Calculated properties

Within r2SCAN, amorphous Ge₁₃Te₈Se₅₃S₂₆ (at.%) (remark: a learned potential made the glass) is found to have a static dielectric constant ε0 of 8.104. Within r2SCAN, amorphous (SiO₂)₀.₈₀₂(B₂O₃)₀.₁₆₈(Li₂O)₀.₀₃ (remark: a learned potential made the glass) is found to have a static dielectric constant ε0 of 4.040. Within r2SCAN, amorphous (HfO₂)₀.₆₀₂(SiO₂)₀.₃₂₃(Al₂O₃)₀.₀₇₅ (remark: a learned potential made the glass) is found to have a static dielectric constant ε0 of 11.353. amorphous (ZnO)₀.₈₅₁(Al₂O₃)₀.₁₄₉ was studied in r2SCAN (remark: a learned potential made the glass), where its static dielectric constant ε0 equals 11.524.